Calculated properties

Within DFT (r2SCAN), the 15 O atoms (those within 4 Å of the defect) at an O vacancy holding one H (charge -1; as H on metal; the missing O was bonded to 2 In and 1 Ga; nearest metals Ga at 1.5 Å, In at 2.0 Å, In at 2.4 Å, Ga at 3.0 Å and Ga at 3.4 Å) in amorphous indium-gallium oxide (1:2 In:Ga) (remark: not checked against measurements; a learned potential made the glass; metals trap two of the electrons, and in HSE06 such forms are almost never as stable as charge +1; without the cell's charged background, about 0.2 eV higher per unit of positive charge) is found to have a mean initial-state chemical shift in O 1s binding energy with respect to the same sites in the defect-free host of -0.21 eV.
Within r2SCAN+rVV10, a free-standing (111) film of 3 cation layers cut from monoclinic (P21/c) ZrO2 (with 4 H2O taken up on each face per 49 Å² cell) (remark: not checked against measurements; sensitive to the arrangement of H) is found to have an unsigned vacuum potential jump ΔV_vac between opposite faces of 0.00 eV and a Δ(E_vac − E_VBM) relative to the bare film (bulk VBM, mean of the two faces) of -0.85 eV.
the (11-23)[1-100] symmetric tilt GB in hcp Os was studied in LAK + Landauer transport (remark: the same calculation in r2SCAN missed its lab check), where its Sharvin-corrected specific resistance equals 0.804 fΩ m², its electron reflection coefficient R (mean) equals 53.0 % and its Landauer–Büttiker conductance per unit area equals 0.6597 ×10¹⁵ S/m².
Within harmonic transition-state theory on rev-vdW-DF2, the surface reaction MoOI4_ads → MoI4_ads + O_ads on single-crystal Mo(321) (remark: this method missed its lab check on barriers; only an estimate, as no saddle converged; further bonds break past the saddle) is found to have a base-10 logarithm of the forward reaction rate constant in s⁻¹ at 200 °C of 11.3, a base-10 logarithm of the forward reaction rate constant in s⁻¹ at 300 °C of 11.5, a base-10 logarithm of the forward reaction rate constant in s⁻¹ at 400 °C of 11.7, a log10(k_rev/s⁻¹) at 300 °C, per site at unit coverages of 9.7 and a base-10 logarithm of the reactive sticking coefficient at 300 °C of 0.0.
Within scalar-relativistic CCSD(T), a pair of neutral Ar and V atoms in vacuum (zero of energy at infinitely separated atoms, lowest electronic state obtained) (remark: not checked against measurements) is found to have an interatomic potential at 0.2 Å of 7989.7 eV, an interatomic potential at 0.25 Å of 5101.1 eV, an interatomic potential at 0.3 Å of 3351.2 eV, an interatomic potential at 0.35 Å of 2292.3 eV, an interatomic potential at 0.4 Å of 1617.8 eV and an interatomic potential at 0.45 Å of 1171.3 eV.
Within ωB97M-V//ωB97X-D3(BJ), the gas-phase dissociation CF2Br⁻ → CFBr + F⁻ (remark: not checked against measurements) is found to have a ΔE of dissociation at 0 K of 2.98 eV.
The Si_Sc defect in Al3Sc (space group Pm-3m) (element-rich limits at μi = μi(pure element) or where a vacancy formation energy reaches zero, other compounds neglected) was studied in RPBE on r2SCAN geometries (remark: not checked against measurements), where its Si impurity formation energy in the Al-rich limit, referenced to bulk Si equals 1.30 eV and its Si impurity formation energy in the Sc-rich limit, referenced to bulk Si equals 3.04 eV.
the gas-phase dissociative ionization e⁻ + YF2 → YF⁺ + F + 2 e⁻ was studied in PBE0-D3(BJ)//ωB97X-D3(BJ) (remark: not checked against measurements), where its thermochemical threshold at 0 K equals 12.84 eV.
hcp Ru (21-31) twin boundary, Co segregant (solute swapped for a Ru atom 0.9 Å from the plane of the boundary, one per 0.93 nm² of boundary area) was studied in DFT (r2SCAN) (remark: this method missed its lab check), where its dopant or impurity segregation energy, bulk Ru substitutional site as zero (negative if trapped) equals -0.50 eV.
An O atom (bonded to 2 Ga; to 3 Ga without the defect; 2.38 Å from the defect) at an O vacancy (charge 0; the missing O was bonded to 1 In and 2 Ga; nearest metals In at 1.6 Å, Ga at 1.6 Å, Ga at 2.5 Å, Ga at 3.3 Å and Ga at 3.6 Å) in amorphous InGaZnO4 of low density (4.75 g/cm³) was studied in HSE06 on r2SCAN geometries (remark: such values missed their lab check; a learned potential made the glass; includes a lasting rearrangement of the glass), where its ¹⁷O NMR quadrupolar coupling parameter C_Q equals 4.98 MHz.
Within r2SCAN+rVV10, the band of the antisymmetric Si-O stretch of O bonded to two Si (one mode per cell) at the reacting site after the step O-SiH3* + H2O → O-SiH2(OH)* + H2 (earlier: SiH3(NiPr2) binds at O-H and loses NiPr2 as HNiPr2) on α-cristobalite SiO2(101) with 4.9 single silanols per nm² (1.6 nm² cell) (remark: such values missed their lab check in r2SCAN+rVV10; the product may have lower forms) is found to have a harmonic frequency of 1175 cm-1 and a harmonic vibrational frequency upon H-to-D isotopic substitution of 1170 cm-1.
Within B2GP-PLYP-D3(BJ)//ωB97X-D3(BJ), the gas-phase dissociative ionization e⁻ + ZnEt(NiPr2) → Zn(NiPr2) + C2H5⁺ + 2 e⁻ (remark: not checked against measurements) is found to have a thermochemical threshold at 0 K of 11.05 eV.